Calculations on Mn3Pt12Ga (P4/mmm) with HSEsol yield a maximum local spin moment of 4.340 μB.
With r²SCAN+SOC, we obtain for ordered CdS0.5Se0.5 (I4_1/amd) a calculated band-gap energy of 0.26 eV.
Calculations on V_N (q = 0) (site 1 of 6) in Hf3Zr4CN6 (P1) (28-atom cell) with r²SCAN+SOC yield a density of states N(E) averaged over approximately EF ± 0.4 eV of 0.304 states/eV per atom.
Calculations on V_Se (q = 0) (site 4 of 6) in ordered PtS0.25Se1.5Te0.25 (Cm) (24-atom cell) with HISS yield a density of states N(E) averaged over approximately EF ± 0.4 eV of 0.197 states/eV per atom.
Calculations on Sn substituting for Fe in Ba2FeTaO6 (Fm-3m) (1 in 4) with PBEsol+DMFT (remark: not the ground state) yield a maximum PM-phase persistent d-shell moment of 4.731 μB and a largest instantaneous d-shell moment m_inst of 4.756 μB.
With AM05+U, we obtain for Ra2FeTaO6 (Fm-3m) (remark: not the ground state) a maximum local spin moment of 4.247 μB.
Measurements on undoped MgSiO3 (enstatite, Pbca) find a band gap of 8.8 eV (300 K, normal-incidence specular reflectance). With WC, we obtain for Co substituting for Mg in akimotoite (MgSiO3) (R-3) (1 in 8) (remark: doubtful) a calculated largest Eg near the Fermi energy of 2.023 eV.
With PBEsol+D3(BJ), we obtain for the BaAg2Sb2 (110) surface (P4/nmm) (9.5 Å film) (remark: doubtful: it includes the strain energy of another functional's geometry) a surface energy γ of 1.06 J m⁻².
With PET-OMat-S+D3(BJ) (machine-learned potential), we obtain for As_In (q = 0) (site 5 of 6) in In6N4PAs (P3m1) (36-atom cell, from the pure elements) a defect formation enthalpy ΔHf of 1.93 eV.
Calculations on ordered HfMo0.5W0.5S2Te2 (Cm) with r²SCAN+D3(BJ) (remark: doubtful: it includes the strain energy of another functional's geometry) yield an E_mix (ref. HfMoS2Te2 and HfWS2Te2, both P3m1) of -2.053 meV per atom.
With GGA-PBEsol, we obtain for W_Zn in sphalerite (ZnS) (1 in 16) a ΔE_sub of 4.64 eV.
With HSEsol, we obtain for Re_Mo in Nb3Mo3AgAl (R3) (16.7% Re) a density of states N(E) averaged over approximately EF ± 0.4 eV of 0.678 states/eV per atom.
Calculations on Bi_Ti in cubic TiAl3 (1 in 8) with HSE yield a density of states N(E) averaged over approximately EF ± 0.4 eV of 0.450 states/eV per atom.
Calculations on O_i (q = 0) in SmC3O6H3 (R3m) (26-atom cell) with r²SCAN yield a density of states N(E) averaged over approximately EF ± 0.4 eV of 0.059 states/eV per atom, a spin polarization around the Fermi energy of 80.58 %, a total magnetic moment per cell of 10 μB and a maximum local spin moment of 4.847 μB.
With GGA-PBEsol, we obtain for the TiAg2Al (110) surface (P4/mmm) (8.4 Å film) a magnetic moment per atom of 0.31 μB/atom.
With HSE, we obtain for Ca_Au (q = 0) in CaAuF4 (I4/mcm) (24-atom cell, from the pure elements) (remark: doubtful: it includes the strain energy of another functional's geometry) a defect formation enthalpy ΔHf of -9.90 eV.
With HSE, we obtain for a 2D form of ordered InTe0.75S0.25 a calculated band-gap energy of 1.92 eV.
Calculations on the (010) surface of Ca6O5F (C2/m) (15.2 Å film) with GGA-PBEsol yield a vacuum work function of 2.91 eV.
With TM, we obtain for the CaNiCN (100) surface (P4/nmm) (8.6 Å film) a density of states N(E) averaged over approximately EF ± 0.2 eV of 0.458 states/eV per atom.
Calculations on Sc3ZnAl3Ge2 (P31m) with HSEsol yield a density of states N(E) averaged over approximately EF ± 0.4 eV of 0.351 states/eV per atom.
Calculations on O_N in ordered In0.5Ga1.5NAs (Cmm2) (1 in 8) with LDA yield a density of states N(E) averaged over approximately EF ± 0.4 eV of 0.107 states/eV per atom.
With r²SCAN, we obtain for Te substituting for Po in PoO2 (Fm-3m) (1 in 16) a unit-cell edge length a of 5.445 Å, an average nearest-neighbor distance at the 8-coordinate dopant site of 2.331 Å and a volumetric strain based on volume per atom of -0.455 %.
With HSE, we obtain for Pt_Cu in Ag5Cu (P-3m1) (1 in 4) a ΔE_sub of -0.48 eV.
Calculations on Y6Sb2AsTe3 (P-1) with r²SCAN yield a unit-cell edge length a of 4.313 Å, a unit-cell parameter b of 8.713 Å and a c of 9.723 Å.
With MACE-MPA-0 (machine-learned potential), we obtain for the Sr2PdCuAs2 (11-20) surface (P-6m2) (6.3 Å film) a surface energy γ of 0.85 J m⁻².
With HSE, we obtain for Cd2Zn3SSe4 (C2) a calculated band-gap energy of 2.04 eV.
Calculations on P_N in MgZr3N (Pm-3m) (1 in 8) with HSE yield a density of states N(E) averaged over approximately EF ± 0.4 eV of 0.437 states/eV per atom.
Calculations on Ba2AgZn3Sn4 (P-4m2) with HSE yield a density of states N(E) averaged over approximately EF ± 0.4 eV of 0.282 states/eV per atom.
With HISS, we obtain for NiAl8 (I4/mmm) a density of states N(E) averaged over approximately EF ± 0.4 eV of 0.335 states/eV per atom.
Calculations on Sr_Ba in BaZn2 (Imma) (1 in 8) with WC (remark: doubtful: it includes the strain energy of another functional's geometry) yield a ΔE_sub of -0.33 eV.
With GGA-PBEsol, we obtain for the ordered Mg0.2Cd0.6Zn0.2Te (11-20) surface (R3m) (4.5 Å film) a CBM depth below vacuum of 3.30 eV.
With HSE12s, we obtain for the Ta2Mo3 (0001) surface (R-3m) (9.3 Å film) (remark: doubtful: it includes the strain energy of another functional's geometry) a surface energy γ of 3.94 J m⁻².